## bare Cu(111) facet, reaction MoCl3* → MoCl2* + Cl* (further dissociation; following MoCl5 → MoCl4* + Cl* and then MoCl4* → MoCl3* + Cl*; the grafted Mo is bonded to four Cu of the surface), surface cell area 0.88 nm²
r2SCAN+rVV10 results
remark: not checked against measurements
forward reaction barrier, Ea,fwd: 0.14 eV

## Si substituting for Ni at the Σ5 (310)[001] symmetric tilt grain boundary in fluorite NiSi2, substituting for Ni 0.2 Å from the boundary plane, one antisite atom per 0.92 nm²
r2SCAN results
remark: not checked against measurements
segregation energy E_seg (zero: solute substituting in bulk NiSi2, negative: bound): -1.60 eV

## Ga on Sn's site in free-standing monolayer 1T-SnSe2
r2SCAN+rVV10 + spin-orbit coupling results
remark: one charge is never the lowest in HSE06 (negative U); such values missed their lab check
(+1/0) charge transition level above the VBM: 0.46 eV
(+1/0) charge transition level below the CBM: 0.62 eV
absolute (+1/0) transition level (vacuum level = 0): -5.84 eV
(0/-1) charge transition level above the VBM: 0.37 eV
(0/-1) charge transition level below the CBM: 0.70 eV
absolute (0/-1) transition level (vacuum level = 0): -5.92 eV

## amorphous indium gallium zinc oxide with an atomic ratio of In:Ga:Zn = 2:1:1, O atom (neighbours Ga at 1.90 Å (which has 4 O), In at 2.11 Å (4 O), In at 2.17 Å (5 O); 2.47 Å from the defect) at an O vacancy (charge +1; the missing O was bonded to 3 In and 1 Zn; nearest metals In at 2.1 Å, Zn at 2.2 Å, In at 2.2 Å, In at 2.6 Å and Ga at 3.3 Å)
r2SCAN results
remark: not checked against measurements; a learned potential made the glass; it may ionize in a larger cell; this form is never the stable one in HSE06
isotropic component of the ¹⁷O hyperfine tensor: -89.0 MHz
smallest-magnitude principal component of the oxygen-17 hyperfine interaction: -84.0 MHz
principal ¹⁷O hyperfine coupling constant of intermediate magnitude: -84.0 MHz
largest-magnitude ¹⁷O A-tensor principal component: -99.0 MHz